{"formula": "La₅Al", "sg": "Cmmm", "xc": "r2SCAN", "permittivity at 633 nm (ε1)": -16, "permittivity at 633 nm (ε2)": 23}
{"formula": "Ag₃Au₃Al₂", "sg": "P6̄2m", "xc": "r2SCAN", "permittivity at 633 nm (ε1)": -12, "permittivity at 633 nm (ε2)": 22}
{"formula": "TaMoAu", "sg": "P2₁/m", "xc": "r2SCAN", "permittivity at 633 nm (ε1)": 12, "permittivity at 633 nm (ε2)": 25}
{"formula": "La₂MgGe₂", "sg": "P4/mbm", "xc": "r2SCAN", "permittivity at 633 nm (ε1)": 12, "permittivity at 633 nm (ε2)": 22}
{"formula": "LaGa₂Bi", "sg": "P4/mmm", "xc": "r²SCAN+rVV10", "permittivity at 633 nm (ε1)": -21, "permittivity at 633 nm (ε2)": 22}
{"formula": "BaAu", "sg": "Pm-3m", "xc": "r2SCAN", "permittivity at 633 nm (ε1)": -1.9, "permittivity at 633 nm (ε2)": 6.4}
{"formula": "Y₆P₂Se₃S", "sg": "C2/m", "xc": "r2SCAN", "permittivity at 633 nm (ε1)": -1.6, "permittivity at 633 nm (ε2)": 2.7}
{"formula": "Sr₂RhN₂", "sg": "I4/mmm", "xc": "r2SCAN", "permittivity at 633 nm (ε1)": 12, "permittivity at 633 nm (ε2)": 4.6}
{"formula": "Ni₅B₂", "sg": "C2/c", "xc": "r2SCAN", "permittivity at 633 nm (ε1)": -7.1, "permittivity at 633 nm (ε2)": 17}
{"formula": "Mn (manganese metal)", "sg": "P4₁32", "xc": "r2SCAN", "permittivity at 633 nm (ε1)": 2.8, "permittivity at 633 nm (ε2)": 23}
{"formula": "Zr₂Ni₄InAl", "sg": "P3̄m1", "xc": "r2SCAN", "permittivity at 633 nm (ε1)": 8.2, "permittivity at 633 nm (ε2)": 13}
{"formula": "V₁₁Ir", "sg": "Immm", "xc": "r2SCAN", "permittivity at 633 nm (ε1)": 0.80, "permittivity at 633 nm (ε2)": 27}
{"formula": "Fe (iron)", "sg": "Fd3̄m", "xc": "r2SCAN", "permittivity at 633 nm (ε1)": -7.6, "permittivity at 633 nm (ε2)": 27}
{"formula": "Mg₃Au₂Ga₂", "sg": "Cmmm", "xc": "r2SCAN", "permittivity at 633 nm (ε1)": -21, "permittivity at 633 nm (ε2)": 15}
{"formula": "Sc2AgAu", "sg": "Fm-3m", "xc": "r2SCAN", "permittivity at 633 nm (ε1)": -2.2, "permittivity at 633 nm (ε2)": 5.4}
{"formula": "EuGe2-type calcium disilicide", "xc": "r2SCAN", "permittivity at 633 nm (ε1)": 16, "permittivity at 633 nm (ε2)": 14}
{"formula": "HfPt₄Zn₂Ga", "sg": "P4/mmm", "xc": "r2SCAN", "permittivity at 633 nm (ε1)": 0.88, "permittivity at 633 nm (ε2)": 18}
{"formula": "Sc4Ir3Pd", "sg": "P4/mmm", "xc": "r2SCAN", "permittivity at 633 nm (ε1)": -8.0, "permittivity at 633 nm (ε2)": 13}
{"formula": "SrHfPt₂", "sg": "P4/mmm", "xc": "r2SCAN", "permittivity at 633 nm (ε1)": -1.3, "permittivity at 633 nm (ε2)": 11}
{"formula": "LaPdAuSn", "sg": "P-6m2", "xc": "r2SCAN", "permittivity at 633 nm (ε1)": 1.3, "permittivity at 633 nm (ε2)": 11}
{"formula": "MgPd2Ga5", "sg": "Immm", "xc": "r2SCAN", "permittivity at 633 nm (ε1)": -16, "permittivity at 633 nm (ε2)": 26}
{"formula": "Ba₂CuO₄", "sg": "I4/mmm", "xc": "r2SCAN", "permittivity at 633 nm (ε1)": 1.2, "permittivity at 633 nm (ε2)": 6.4}
{"formula": "La₂Pd₃Cu₂", "sg": "Cmcm", "xc": "r2SCAN", "permittivity at 633 nm (ε1)": -0.80, "permittivity at 633 nm (ε2)": 16}
{"formula": "VFeIr₂", "sg": "P4/mmm", "xc": "r2SCAN", "permittivity at 633 nm (ε1)": 9.1, "permittivity at 633 nm (ε2)": 41}
{"formula": "Li₄Ag₄Al", "sg": "I4/mmm", "xc": "r2SCAN", "permittivity at 633 nm (ε1)": -18, "permittivity at 633 nm (ε2)": 8.9}
{"formula": "Mg₅PdAu₂In₂", "sg": "P4/mbm", "xc": "r2SCAN", "permittivity at 633 nm (ε1)": -26, "permittivity at 633 nm (ε2)": 15}
{"formula": "La2Cu3GaAl4", "sg": "P-4m2", "xc": "r2SCAN", "permittivity at 633 nm (ε1)": 2.1, "permittivity at 633 nm (ε2)": 21}
{"formula": "MgInGe", "sg": "P6̄2m", "xc": "r2SCAN", "permittivity at 633 nm (ε1)": -15, "permittivity at 633 nm (ε2)": 47}
{"formula": "Zr₂Pt₉Ag", "sg": "P4/mmm", "xc": "r2SCAN", "permittivity at 633 nm (ε1)": 6.2, "permittivity at 633 nm (ε2)": 38}
{"formula": "Mg₃Ag₂Ga₄Al₂", "sg": "P3̄m1", "xc": "r2SCAN", "permittivity at 633 nm (ε1)": -8.1, "permittivity at 633 nm (ε2)": 40}
{"formula": "FeCoAl2", "sg": "I4/mmm", "xc": "r2SCAN", "permittivity at 633 nm (ε1)": 0.94, "permittivity at 633 nm (ε2)": 21}
{"formula": "CaCoGa₄", "sg": "Pmma", "xc": "r2SCAN", "permittivity at 633 nm (ε1)": 4.1, "permittivity at 633 nm (ε2)": 35}